Calculated properties

| formula | space group | system | functional | theoretical E_gap [eV] |
|---|---|---|---|---|
| TlBaI3 | R3c | - | HSEsol | 4.0 |
| Fe4CoIr3 | P4/mmm | - | DFT (PBE) | 0.0 |
| Fr3AlCl6 | P42/m | start: r²SCAN | GW (G₀W₀@r2SCAN) | 7.3 |
| BaP2N4 | P6322 | - | hybrid DFT (HSE06) | 4.2 |